Relaxed structures from a DFT study of C on Si's site next to Cl on C's site in SiC (P63mc); 4H polytype, on the Si site with 4 C at 1.88 to 1.89 Å and the C site with 4 Si at 1.88 to 1.90 Å

They can include metastable forms, forms that only their symmetry keeps from distorting, and reference structures, such as a clean host or a free molecule. Many lattices were held, and may come from another functional. Learned potentials proposed many of the starting structures, and made any amorphous part.

A supercell with the defect (80 C, 1 Cl and 79 Si atoms, charge +3), relaxed in r2SCAN:
160
Lattice="-6.1558 10.6622 0 7.6948 -2.6655 -10.0772 -12.3116 -5.3311 0" pbc="T T T"
Si -1.531 -2.68 -10.072
Si 7.681 -2.668 -10.074
Si -6.2 -0.051 -10.076
Si -3.079 -0.039 -10.067
Si 0.041 -0.047 -10.07
Si 3.088 0.027 -10.072
Si -7.743 2.655 -10.072
Si 1.581 2.664 -10.069
Si 3.047 5.328 -10.072
Si 0.058 -5.33 -10.038
Si 1.57 -2.618 -10.043
Si 4.597 -2.603 -10.048
Si -4.896 2.472 -9.969
Si -1.26 2.473 -9.971
Si -0.056 5.335 -10.039
C -3.073 5.843 -9.892
C -3.076 5.418 -8.418
C -6.153 -5.323 -8.193
C -3.072 -5.329 -8.192
C -7.694 -2.659 -8.191
C -4.615 -2.663 -8.193
C -1.538 -2.659 -8.189
C 1.533 -2.639 -8.175
C 4.62 -2.64 -8.181
C -9.238 0.002 -8.187
C -6.161 0 -8.189
C -3.078 -0.003 -8.191
C -0.001 0.007 -8.184
C 3.078 0.015 -8.185
C -10.774 2.67 -8.191
C -7.698 2.664 -8.188
C -4.618 2.667 -8.179
C -1.539 2.669 -8.181
C 1.543 2.671 -8.184
C -6.162 5.345 -8.181
C 0.008 5.344 -8.182
Si -4.616 -6.216 -7.571
Si -3.075 -3.551 -7.568
Si -6.157 -3.548 -7.569
Si -7.701 -0.89 -7.551
Si -4.622 -0.891 -7.563
Si 4.618 -0.864 -7.557
Si -9.243 1.776 -7.553
Si -7.698 4.44 -7.563
Si -4.62 4.484 -7.614
Si -1.535 4.486 -7.614
Si 0.005 7.126 -7.551
Si -3.079 7.179 -7.555
Si -0.01 -3.535 -7.544
Si -1.539 -0.89 -7.548
Si 1.541 -0.864 -7.539
Si -6.186 1.762 -7.525
Si -3.078 1.756 -7.549
Si 0.029 1.773 -7.522
Si 3.089 1.788 -7.544
Si 1.546 4.446 -7.547
C -7.709 -6.221 -5.67
C -6.157 -3.554 -5.671
C -3.076 -3.555 -5.671
C -10.775 -0.886 -5.66
C -7.693 -0.887 -5.653
C -4.617 -0.88 -5.669
C -1.543 -0.885 -5.653
C 1.536 -0.878 -5.653
C -12.315 1.782 -5.665
C -9.234 1.777 -5.66
C -3.078 1.775 -5.667
C -10.772 4.44 -5.675
C -7.679 4.433 -5.675
C -4.598 4.457 -5.714
C -1.56 4.456 -5.713
C -6.167 7.119 -5.652
C -3.086 7.107 -5.677
C -9.225 -3.544 -5.646
C -6.153 1.774 -5.649
C 0.003 1.783 -5.649
Si -6.173 -5.343 -5.094
Si -4.617 -2.652 -5.095
Si -4.61 2.676 -5.054
Si -1.543 2.677 -5.051
Si -9.213 5.317 -5.096
Si -6.146 5.336 -5.058
Si -3.079 5.336 -5.051
Si -0.006 5.333 -5.055
Si -9.237 -5.323 -5.033
Si -10.765 -2.657 -5.027
Si -7.683 -2.658 -5.024
Si -1.552 -2.656 -5.026
Si -9.235 -0.001 -5.036
Si -6.155 -0.006 -5.029
Si -3.079 -0.001 -5.031
Si -0.003 0.003 -5.028
Si -10.772 2.662 -5.046
Si -7.695 2.66 -5.039
Si -4.626 8.006 -5.037
Si -1.542 7.996 -5.047
C -4.615 -2.675 -3.182
C -12.318 -0.007 -3.164
C -13.863 2.66 -3.158
C -7.686 2.654 -3.151
C -4.614 2.677 -3.164
C -1.54 2.668 -3.161
C -12.33 5.309 -3.181
C -9.212 5.306 -3.183
C -6.154 5.33 -3.163
C -3.082 5.332 -3.165
C -9.232 -5.331 -3.145
C -10.761 -2.665 -3.141
C -7.662 -2.661 -3.105
C -9.228 -0.007 -3.147
C -6.141 -0.012 -3.13
C -3.089 -0.007 -3.132
C -0.005 0 -3.144
C -10.774 2.656 -3.148
C -7.725 8.004 -3.109
C -4.629 7.999 -3.15
Si -10.77 6.191 -2.884
Si -10.776 -4.442 -2.52
Si -7.702 -4.444 -2.528
Si -12.307 -1.781 -2.525
Si -9.22 -1.778 -2.51
Si -6.104 -1.779 -2.489
Si -3.126 -1.775 -2.49
Si -13.854 0.879 -2.531
Si -10.773 0.87 -2.527
Si -7.688 0.872 -2.524
Si -4.616 0.909 -2.52
Si -1.542 0.89 -2.525
Si -12.321 3.525 -2.541
Si -9.226 3.522 -2.539
Si -15.4 3.551 -2.523
Si -6.151 3.555 -2.528
Si -3.074 3.559 -2.527
Si -7.683 6.218 -2.535
Si -4.615 6.221 -2.529
Si -6.169 8.89 -2.512
Cl -10.77 6.165 -0.653
C -10.785 -4.446 -0.626
C -12.295 -1.788 -0.629
C -9.176 -1.788 -0.618
C -7.675 0.85 -0.627
C -13.852 0.867 -0.634
C -10.766 0.87 -0.63
C -4.617 0.922 -0.621
C -1.55 0.876 -0.629
C -15.41 3.548 -0.625
C -12.332 3.502 -0.633
C -9.213 3.496 -0.632
C -6.154 3.559 -0.628
C -3.071 3.558 -0.631
C -13.858 6.215 -0.621
C -7.689 6.219 -0.627
C -4.611 6.223 -0.632
C -6.214 8.881 -0.62
C -5.929 -1.823 -0.508
C -9.454 8.843 -0.51
Si -13.847 -2.662 -0.003
Si -10.753 -2.671 0
Si -12.31 -0.014 -0.004
Si -3.076 5.326 -0.002
